{"compound": "rhombohedral NbTi₃N₄", "space_group": "R-3m", "method": "PET-OMat-S (machine-learned potential)", "lowest zone-center optical phonon frequency (negative if imaginary) [cm-1]": 122.9}
{"compound": "monoclinic Al₃CuHf₂", "space_group": "Cm", "method": "MACE-MPA-0 (machine-learned potential)", "ΔHf [eV/atom]": -0.40}
{"compound": "trigonal B₆N₃As₂P", "space_group": "P31m", "method": "DFT-PBE", "remark": "doubtful: the gap is so narrow that the bands may be crossed or inverted", "theoretical VBM–CBM gap [eV]": 0.09}
{"compound": "trigonal Li₄S₃O", "space_group": "P3m1", "method": "DFT-PBE", "ΔHf [eV/atom]": -1.02}